When rs-GaN with 37.5 cation% Mg and 12.5 cation% W (stress-free, one quasi-random Ga24Mg18W6N48 cell) is calculated with LDA (remark: the same calculation in r2SCAN+rVV10 missed its lab check), the relative energy (wurtzite phase = 0) is 136.4 meV per formula unit.
We ran r2SCAN+rVV10 on Pca2₁ HfO2 with 3.12% La on cation sites and 1.56% H on anion sites (stress-free, one quasi-random Hf31LaO63H cell) (remark: not checked against measurements) and found that its average high-frequency dielectric constant ε_∞ is 4.74.
When interstitial H in non-crystalline In-Ge oxide of metal ratio In:Ge = 5:1 (155-atom sample no. 1, Fermi level at the conduction band minimum, against ½H2) is calculated with HSE06 (remark: a learned potential made the glass; the activation energy is too high, to judge by measurements on In-Ga-Zn oxides), the E_form,min + E_mig (long-range), charge +1 is -0.17 eV.
We ran PBEsol on HSE06 geometries on the nitrogen–nitrogen complex (N_O–N_O) in cubic In2O3 (charge +2, spin 1, about C2 symmetry, nucleus: O with 4 In at 2.10 to 2.28 Å, 3.25 Å from the atom with the most spin, mean of 2 alike) and found that its ¹⁷O A_iso is -5.83 MHz, its electron–nuclear dipolar coupling constant T for ¹⁷O (A∥ = A_iso + 2T) is -1.41 MHz, its C_Q(¹⁷O) is -1.51 MHz and its atomic spin population (Voronoi partitioning) is 0.018 electrons.
We ran r2SCAN + transition-state theory with r2SCAN vibrations on a surface Mo vacancy on C11b MoSi2(103) with Mo/Si termination (ideal cut) (remark: this method missed its lab check on pure metals' adatoms; may include the magnetism of the slab's underside; uses lower magnetic states in which it wasn't relaxed; this ideal face wouldn't be stable in equilibrium) and found that its log10 of the surface-defect hopping diffusivity in cm²/s at 300 °C, parallel to [010] is -22.8.
We ran transition-state theory on ωB97M-V//r2SCAN+rVV10 on the reaction O-H* + AlCl3 → O-AlCl2* + HCl (first ligand exchange) on hydroxylated beta-Ga2O3 (010) surface with 5.8 terminal and 5.8 bridging OH groups per square nanometre (1.37 nm² cell) (remark: r2SCAN+rVV10 missed its lab check on barriers; a lower path may exist; the products lie above the transition state; the saddle may be that of another motion) and found that its log₁₀ of the first-order rate constant for crossing the barrier from an intermediate, in s⁻¹, at 100 °C is -0.3, its log₁₀ of the first-order rate constant for crossing the barrier from an intermediate, in s⁻¹, at 200 °C is 2.7, its log₁₀ of the first-order rate constant for crossing the barrier from an intermediate, in s⁻¹, at 300 °C is 4.7 and its log₁₀ of the first-order rate constant for crossing the barrier from an intermediate, in s⁻¹, at 400 °C is 6.1.
We ran HSE06 on r2SCAN geometries on an O atom (bonded to 2 Ga and 1 Zn; 2.65 Å from the defect) at an O vacancy holding two H (charge 0; as two H on metals; the missing O was bonded to 2 Ga and 1 Zn; nearest metals Ga at 1.8 Å, Ga at 1.9 Å, Zn at 2.5 Å, Ga at 2.6 Å and Zn at 3.2 Å) in amorphous InGaZnO_x (In/Ga/Zn molar ratio 1/3/6) (remark: such values missed their lab check; a learned potential made the glass) and found that its oxygen-17 quadrupolar coupling C_Q is 5.57 MHz.
We ran TASK on In on Hf's site near the interface of amorphous HfO2 on amorphous In3GaZn2O8 (1.2 Å into the amorphous HfO2 from interface 2, at a site bonded to 6 O) (remark: one site in one model; a metastable level in HSE06; the same calculation in HSE06 missed its lab check) and found that its thermodynamic transition level ε(0/-1) relative to the valence band maximum of amorphous In3GaZn2O8 is 0.09 eV.